a mean-field microkinetic model on optB88-vdW//rev-vdW-DF2 (worse than guessing on published processes) run on thermal ALD of Cu on Cu(111) from Cu(acac)2, then N2O, doses: 10 Pa for 2 s then 100 Pa for 10 s, with 5 s purges, acac: acetylacetonate (remark: this model missed its lab check; the precursor already loosens a ligand as it lands; the model has no sink for the precursor's carbon, so any that stays limits growth; saturation is unsure, as dense layers rebuild the surface; self-limited growth, with solid C favoured) finished: net Cu deposition per ALD cycle at 100 °C = 1.6 atoms/nm², net Cu deposition per ALD cycle at 200 °C = 1.6 atoms/nm²